At the r2SCAN+rVV10 level, ZnAl2Te4 (Fd-3m, cubic) shows an electrons per atom (filled shells, Zn 3d) of 10, a band centre from the valence band top (filled shells, Zn 3d) of -7.11 eV, an electrons per atom (filled shells, Al 3p) of 1.9, an electrons per atom (filled shells, Te 5s) of 1.7, a band centre from the valence band top (filled shells, Te 5s) of -10.96 eV and an electrons per atom (filled shells, Te 5p) of 4.5. According to r2SCAN, Hf6RuGa2 (P-62m, hexagonal) has an electrons per atom (filled shells, Ga 4p) of 2.5 and a band centre from the Fermi level (filled shells, Ga 4p) of -2.39 eV. At the r2SCAN+rVV10 level, FrTlCl2 (R-3m, rhombohedral) shows an electrons per atom (filled shells, Tl 6s) of 1.9, a band centre from the valence band top (filled shells, Tl 6s) of -2.99 eV, an electrons per atom (filled shells, Tl 6p) of 0.7, an electrons per atom (filled shells, Cl 3p) of 5.6 and a band centre from the valence band top (filled shells, Cl 3p) of -1.38 eV. According to r2SCAN, LaMgZn2Ga2 (P-3m1, trigonal) has an electrons per atom (filled shells, Ga 4s) of 1.4, a band centre from the Fermi level (filled shells, Ga 4s) of -6.49 eV, an electrons per atom (filled shells, Ga 4p) of 3.1 and a band centre from the Fermi level (filled shells, Ga 4p) of -2.39 eV.